Task: estimate the PBEsol result for Cs2SnClBr5 (space group I4mm, #107) (remark: without LO-TO splitting).
Answer: highest optical phonon frequency at Γ 269 1/cm

Task: estimate the MACE-MPA-0 (machine-learned potential) result for MgRuGe2O6 (space group C2/m) (on the lattice of MgRuPb2O6) (remark: without LO-TO splitting).
Answer: highest optical phonon frequency at Γ 583 1/cm